First-principles data

Task: estimate the LDA result for PbSnO2 in R3m (+3% biaxial strain in the (0001) plane, other dimensions held).
Answer: calculated band gap 0.79 eV